First-principles data

With r²SCAN, we obtain for Ni on Si's site at the 90° Shockley partial in Si (space group No. 227) (Burgers vector 1/6⟨112⟩, line along ⟨110⟩, glide plane (111), core structure: glide set, with the double-period reconstruction, one defect per 15.4 Å of line) (remark: this method missed its lab check) a binding energy to the dislocation (positive = attractive) for a mid-gap Fermi level, charge state 0 at the core and -1 in the bulk of 1.14 eV, an E_b to the dislocation (q = 0, E_b > 0 attractive) of 1.11 eV and an E_b to the dislocation (q = -1, E_b > 0 attractive) of 1.07 eV.
Calculations on Cr on Ga's site at the As core of the 90° Shockley partial in AsGa (space group No. 216) (Burgers vector 1/6⟨112⟩, line along ⟨110⟩, glide plane (111), core structure: glide set, with the double-period reconstruction, one defect per 16.0 Å of line) with dielectric-dependent r2SCAN hybrid on r2SCAN geometries (remark: the same calculation in r2SCAN missed its lab check in Si; includes the potential of a charged line, which depends on the cell) yield an E_b to the dislocation (q = -1, E_b > 0 attractive) of 1.29 eV.
Calculations on Sn on Si's site at the C core of the basal 90° Shockley partial in SiC (space group P63mc) (4H polytype, Burgers vector 1/3⟨1-100⟩, line along ⟨11-20⟩, glide plane (0001), core structure: glide set, with the double-period reconstruction, one defect per 12.3 Å of line) with r²SCAN (remark: this method missed its lab check in Si) yield an E_b to the dislocation (q = 0, E_b > 0 attractive) of 0.98 eV.
Calculations on Al on Ga's site at the threading edge (a-type) dislocation in GaN (space group No. 186) (Burgers vector 1/3⟨11-20⟩, line along [0001], glide plane (1-100), core structure: 8 ring, one defect per 10.4 Å of line) with r²SCAN (remark: this method missed its lab check in Si; the clean core has a lower form, which was corrected for; the core shifts or is rebuilt, so it depends on the defects' spacing) yield an E_b to the dislocation (q = 0, E_b > 0 attractive) of 0.21 eV.
Calculations on Zn on W's site at the ⟨100⟩ edge dislocation in W (space group Im-3m) (Burgers vector ⟨100⟩, line along ⟨011⟩, glide plane (011), one defect per 8.9 Å of line) with RPBE on PBEsol geometries (remark: the same calculation in r2SCAN missed its lab check) yield a dislocation binding energy E_b (E_b > 0 means attraction) of 1.54 eV.